gaseous Sc(SMe)3, name: tris(methanethiolato)scandium
functional: ωB97M-V//ωB97X-D3(BJ)
Sc 3d contribution to the orbital occupied by the extra electron at the optimized anion geometry: 64 %
Sc 4s contribution to the orbital occupied by the extra electron at the optimized anion geometry: 20 %
excess-electron MO fraction outside the free atoms' occupied AO shells (optimized anion): 15 %
root-mean-square radius of the excess electron's orbital at the optimized anion geometry: 1.6 Å